Computed values

* interstitial H in amorphous In-Ga-Mg oxide (In:Ga:Mg = 1:1:1), mean over sites: HSE (remark: a learned potential made the glass; not checked against measurements; some of its traps are shallow in r2SCAN, and may ionise in a larger cell) E(OH beside 2 trapped e⁻) − E(hydride) at charge -1 -0.51 eV